DFT results

HSE06 gives Ag2CoSiO4 (I-42m) a formation energy per atom of -1.48 eV atom⁻¹.
AM05 predicts that CuGeBi (P3m1) (remark: doubtful: it includes the strain energy of another functional's geometry) has a formation energy per atom of 0.17 eV atom⁻¹.